crystal  case  method  remark  oxygen-17 isotropic hyperfine coupling (HFC) [MHz]  smallest-magnitude principal value of the ¹⁷O hyperfine tensor [MHz]  principal value of A(¹⁷O) with the second-largest magnitude [MHz]  largest-magnitude ¹⁷O A-tensor principal component [MHz]
reduced-density amorphous InGaZnO4 (ρ = 5.24 g cm⁻³)  O atom (neighbours Ga at 1.81 Å (which has 3 O), Zn at 1.97 Å (4 O), Zn at 1.99 Å (4 O); 2.62 Å from the defect) at an O vacancy (charge +1; the missing O was bonded to 2 Ga and 1 Zn; nearest metals Ga at 1.8 Å, Ga at 1.8 Å, Zn at 2.2 Å, Ga at 3.2 Å and In at 3.4 Å)  HSE06 on r²SCAN geometries  not checked against measurements; a learned potential made the glass; this form is never the stable one in HSE06  -58.1  -45.0  -45.7  -83.5